As measured, SiC (4H, P63mc) has an electron affinity of 3.2 eV. a 21R-SiC(10-11) slab (top layer C, then Si, C, Si and C, from the bulk band edges) was studied in r2SCAN, where its EA equals 3.72 eV.